We ran r²SCAN on BaMoN2 in P4/nmm and found that its volume is 16.6 Å³ per atom.
We ran r2SCAN+D4 on GeAs in P-4, no. 81 and found that its net moment is 0.00 μB per atom.